{"formula": "barium zincate", "sg": "Pna2_1", "case": "(100) surface, film 6.3 angstroms in thickness", "xc": "HISS", "electron affinity χ [eV]": 0.77}